First-principles data

According to HSE06, a vacancy on the Si site near the SiO2-on-4H-SiC(1-100) interface (4H-SiC side of interface 1, 1.0 Å deep, C_3O_1 site) (remark: one site in one model; one charge is only metastable; the defect moves or rebonds away from this site; includes a wider rearrangement of the stack; its rebonding leaves an atom further out short of a bond; not converged with the cell's size; this method missed its lab check) has a (-1/-2) charge transition level above the VBM of 4H-SiC of 3.73 eV, a -1/-2 transition level below the CBM of 4H-SiC of -0.60 eV, a defect level (-1/-2) above EV of a-SiO2 of 5.88 eV and an E_CBM(a-SiO2) − ε(-1/-2) of 1.59 eV.
According to TASK, a vacancy on the Si site near the Al2O3-on-4H-SiC(0001) interface (site bound to 4 C in 4H-SiC, 4.0 Å from interface 2, where its (000-1) carbon face meets Al2O3) (remark: one site in one model; a metastable level in HSE06; the defect moves or rebonds away from this site; includes a wider rearrangement of the stack; involves a charge that breaks a bond of the interface's own; not converged with the cell's size; the same calculation in HSE06 missed its lab check) has a (+1/-3) charge transition level above the VBM of 4H-SiC of 0.98 eV.